First-principles data

| formula | space group | system | theory | remark | result |
|---|---|---|---|---|---|
| 2H-Si0.5Ge0.5 | - | at 6 GPa | GFN1-xTB (tight binding) | - | theoretical direct band gap 1.224 eV |
| Mn2SiMoC4 | P3m1 | - | DFT (r2SCAN) | without LO-TO splitting | ω_max(Γ) 758 cm⁻¹ |
| NiMgP | P-6m2, No. 187 | - | DFT (LDA) | - | near-Fermi-level density of states (DOS, window half-width ≈ 0.2 eV) 0.387 states/eV per atom; average vF 7.261 10⁵ m/s |
| TiNbMoZn | P4mm | -1% uniaxial strain along [001] | DFT-PBEsol | without LO-TO splitting | ω_max(Γ) 279 cm⁻¹ |
| Ga2ZnRh2Mg | P-3m1, No. 164 | - | PET-MAD-S 1.6 (machine-learned potential) | without LO-TO splitting | ω_max(Γ) 319 cm⁻¹ |
| Ca2Ba2As2O | I4/mmm, No. 139 | - | PET-OMAD-S (machine-learned potential) | without LO-TO splitting | ω_max(Γ) 321 cm⁻¹ |
| Zn2CdBeS4 | R3m, No. 160 | - | DFT-PBEsol | - | theoretical electronic band gap 1.71 eV |
| CuAg2Fe | P4/mmm, No. 123 | - | TM | - | total magnetic moment per atom 0.71 Bohr magnetons per atom |